At the DFT-PBEsol level, a neutral phosphorus self-interstitial in AlB3P4 (No. 215) (32-atom cell) shows a max. displacement of host atoms of 1.653 Å.

At the DFT (r2SCAN) level, a neutral O interstitial in cubic La2O3 (Ia-3) (40-atom cell) shows a max. displacement of host atoms of 1.214 Å.

At the DFT-PBE level, a neutral silicon self-interstitial in ordered Si0.5Ge0.25Sn0.25 (No. 160) (28-atom cell) shows a max. displacement of host atoms of 0.806 Å.

According to DFT-PBEsol, a neutral Te interstitial in wurtzite ZnTe (P63mc) (36-atom cell) has a max. displacement of host atoms of 1.486 Å.

At the PBE+D3(BJ) level, a neutral S interstitial in 2H-MoSSe (P63mc) (under +1.5% of biaxial strain in the (0001) plane, 24-atom cell) shows a max. displacement of host atoms of 1.064 Å.

According to DFT-PBEsol, a neutral O interstitial in CdBe4S3Se2 (R3m) (40-atom cell) has a max. displacement of host atoms of 0.432 Å.

At the DFT-PBEsol level, a neutral Y-on-Hf antisite (next to 2 Co) in Y3Hf3CoHg2 (Amm2) (27-atom cell) shows a max. displacement of host atoms of 0.158 Å.

At the DFT-PBE level, a neutral hydrogen interstitial in ordered TiSe0.5S0.5 (No. 44) (32-atom cell) shows a max. displacement of host atoms of 0.050 Å.

At the DFT-PBE level, a neutral Li interstitial in Sc4AlN5 (R-3m) (40-atom cell) shows a max. displacement of host atoms of 0.263 Å.

At the DFT-PBEsol level, a neutral fluorine self-interstitial in AlKF4 (No. 127) (24-atom cell) shows a max. displacement of host atoms of 0.753 Å.

At the DFT (r2SCAN) level, a neutral He interstitial in Si6Ge5C (Cm) (36-atom cell) shows a max. displacement of host atoms of 0.067 Å.

According to DFT (r2SCAN), a neutral krypton interstitial in ordered Ge0.5Si2.5N4 (No. 6) (28-atom cell) has a max. displacement of host atoms of 0.219 Å.